fluorite-type CoSi2 [Fm-3m], Co-site In, on 1 of 16 sublattice sites
functional: BEEF-vdW
density of states within about 0.4 eV of the Fermi energy: 0.336 states/eV per atom

Sc2Mn3Cd4 [Fmmm]
functional: HISS
density of states within about 0.4 eV of the Fermi energy: 0.402 states/eV per atom
spin polarization near EF: -18.04 %
highest spin moment of any atom: 4.311 μB

Al2 Ga1 Y8 [P-1], neutral Ga self-interstitial, 33-atom simulation cell
functional: r2SCAN+D3(BJ)-ATM
density of states within about 0.4 eV of the Fermi energy: 0.892 states/eV per atom

Pd8 S1 Si2 [C2/m]
functional: hybrid DFT (HSE06)
density of states within about 0.4 eV of the Fermi energy: 0.306 states/eV per atom